According to rev-vdW-DF2, the reaction cyclo[C(C(C)(CH3))CHCHC(CH3)CHCH]* → cyclo[C(C(C)(CH3))CHCHC(CH2)CHCH]* + H* on Ru(0001) has a d_TS(C-H), breaking bond of 1.41 Å, a magnitude of the imaginary frequency at the transition state in the rigid-slab approximation of 638 cm^-1, a net adsorbate charge at the transition state from Bader analysis of -0.85 e and a ZPE correction to the forward barrier of -0.13 eV.